With DD-r2SCAN, we obtain for a Rh interstitial in zincblende gallium(III) arsenide (net spin 1 μB at charge 0 and 0 μB at charge -1) (remark: one vibration describes it poorly; such barriers missed their lab check, and real ones can be far lower) a classical capture barrier from the configuration-coordinate curves (electron capture at charge 0) of 0.01 eV and a Marcus capture barrier (electron capture at charge 0) of 0.00 eV.
Calculations on a C atom (in CH3; bonded to 3 H, and to Al of the surface) of the adsorbed product of the step OMe* → O* + CH3* (earlier: OMe is adsorbed alone) on bare Al(111) slab (coverage 0.91 per nm²) with r2SCAN ΔSCF on r2SCAN+rVV10 geometries (remark: its lab check passed, but had no case like this; the product may have lower forms) yield a core-level C 1s binding energy (from the Fermi level, calibrated to one measured line) of 283.32 eV.